With RPBE, we obtain for C14 Laves phase Fe2Ta a spin magnetic moment μ_S on the tantalum atom of 0.14 μB and a spin magnetic moment μ_S on the iron atom of 1.74 μB. Calculations on C15 TaV2 with rev-vdW-DF2 yield a spin magnetic moment μ_S on the tantalum atom of 0.00 μB and a spin magnetic moment μ_S on the vanadium atom of 0.00 μB. Calculations on Mn2Ta Laves phase with r2SCANh yield a spin magnetic moment μ_S on the tantalum atom of 0.07 μB and a spin magnetic moment μ_S on the manganese atom of 3.56 μB.